DFT results

With SevenNet-0 (machine-learned potential), we obtain for RbLi2InF6 [R-3, no. 148] a bulk modulus of 28 GPa.

Calculations on La4Pt3Au [Pmm2, no. 25] with PET-OMat-S (machine-learned potential) yield a bulk modulus of 77 GPa.

Calculations on RbK2Cu3P2 [R-3m, no. 166] with PET-MAD-S 1.6 (machine-learned potential) yield a bulk modulus of 28 GPa.

Calculations on Y2Sc2BiS3 [Cmmm, no. 65] with DFT-HSE06 yield a bulk modulus of 88 GPa.